Simulation summary

[vdW-DF-cx] ordered Hf₀.₂Ti₀.₈N (space group I4/m): density of states within about 0.2 eV of the Fermi energy = 0.417 states/eV per atom
[PBEsol] CSi3 (space group P3m1), +1% biaxial strain in the (0001) plane: density of states within about 0.2 eV of the Fermi energy = 0.180 states/eV per atom, strain-induced change in total energy = 1.368 meV/atom, average in-plane normal stress (+ tensile, − compressive) = 2.028 GPa
[PBE] blue gold (In₂Au), (001) in-plane biaxial strain of -1%: density of states within about 0.2 eV of the Fermi energy = 0.353 states/eV per atom, average Fermi velocity = 11.33 10⁵ m/s, strain-induced change in total energy = 1.111 meV/atom, average in-plane normal stress (+ tensile, − compressive) = -0.785 GPa
[WC] CdMnSeTe (space group P3m1): density of states within about 0.2 eV of the Fermi energy = 0.235 states/eV per atom, average Fermi velocity = 2.964 10⁵ m/s, spin polarization P close to the Fermi level = 1.76 %, highest spin moment of any atom = 4.505 μB
[WC] WTa₂CN₂ (space group Amm2): density of states within about 0.2 eV of the Fermi energy = 0.144 states/eV per atom
[PBE] CuZnAs (space group F-43m), +1% biaxial strain in the (001) plane: density of states within about 0.2 eV of the Fermi energy = 0.114 states/eV per atom, strain-induced change in total energy = 0.795 meV/atom, average in-plane normal stress (+ tensile, − compressive) = 0.563 GPa
[PBEsol] ZrGeSi (space group C2/c), uniaxial [001] strain of -2.4%: density of states within about 0.2 eV of the Fermi energy = 0.316 states/eV per atom, strain-induced change in total energy = 9.182 meV/atom, uniaxial stress (+ tensile, − compressive) = -7.234 GPa
[PBEsol] HfSi₃C₂Ge₂ (space group P3m1), at 3 GPa: density of states within about 0.2 eV of the Fermi energy = 0.346 states/eV per atom
[r2SCAN] CoZrNi2Si4 (space group Pm): density of states within about 0.2 eV of the Fermi energy = 0.420 states/eV per atom
[r2SCAN] ordered W₀.₅Mo₀.₅N (space group Pmma): density of states within about 0.2 eV of the Fermi energy = 0.415 states/eV per atom
[PBE] Pd3Ta (space group I4/mmm), on the lattice of Pd3Cu: density of states within about 0.2 eV of the Fermi energy = 0.329 states/eV per atom, average Fermi velocity = 5.651 10⁵ m/s
[PBEsol] NiVSi (space group F4̄3m), (111) in-plane biaxial strain of +4.5%: density of states within about 0.2 eV of the Fermi energy = 1.334 states/eV per atom, average Fermi velocity = 1.298 10⁵ m/s, spin polarization P close to the Fermi level = 84.11 %, highest spin moment of any atom = 0.742 μB, average in-plane normal stress (+ tensile, − compressive) = 13.19 GPa